Calculated properties

Within vdW-DF3-opt2, neutral Vac_S (site 2 of 5) in triclinic Hf2Zr2S5Te3 in P1, No. 1 (relative to the pure elements, supercell of 24 atoms) (remark: doubtful: it includes the strain energy of another functional's geometry) is found to have an E_form of 4.00 eV.
Neutral He_i in rhombohedral Y8CP3Se3 in R-3m, No. 166 (relative to the pure elements, supercell of 30 atoms) was studied in GGA-PBEsol, where its E_form equals 0.66 eV.